compound; symmetry; theory; enthalpy of formation [eV atom⁻¹]
Cs2Se3; Cmc21, orthorhombic; DFT (LDA); -0.87